DFT results

Hg2MgZn3SSe5 [Cm] / LDA (remark: doubtful: it includes the strain energy of another functional's geometry) / enthalpy of mixing ΔH_mix from the Cm end members Hg2Zn4SSe5 and Hg2Mg4SSe5 1.966 meV atom⁻¹